Computed values

CsGa3Th3Te3 (cesium gallium thorium telluride) (P-31m) by DFT-r2SCAN -> shear modulus 20 GPa, Young's modulus 52 GPa